crystal & space group & method & total magnetic moment per atom [μ_B/atom] \\
\hline
MnPtO$_{4}$ & P-1 & rVV10 & 0.0 \\
TiCu$_{2}$Al$_{2}$ & I4/mmm & HSE06 & 0.2 \\